First-principles data

## LaGaTe3 (P3m1), neutral Te-on-Ga antisite, 35-atom cell
PBEsol0 results
net spin moment of the cell: 1 μB
largest spin moment on one atom: 0.299 μB

## gallium(II) selenide (GaSe), Zn_Ga in a sheet, 1 in 18
GGA-PBEsol results
remark: doubtful
net spin moment of the cell: 0.500 μB
largest spin moment on one atom: 0.048 μB

## ScInSi2O7 (C2), Va_Si^{0}, 33-atom cell
GGA-PBEsol results
net spin moment of the cell: 4 μB
largest spin moment on one atom: 0.730 μB

## GaAl5N6 (Cm), Va_N^{0} (site 3 of 6), 36-atom cell
GGA-PBE results
net spin moment of the cell: 1 μB
largest spin moment on one atom: 0.027 μB